With PBEsol, we obtain for AlRu3SnY [P-6m2] a volume of 18 Å³/atom.
With PBEsol, we obtain for RhCo3Ni2Ga6 [I4/mmm] (-1.5% biaxial strain in the (110) plane) a volume of 12 Å³/atom.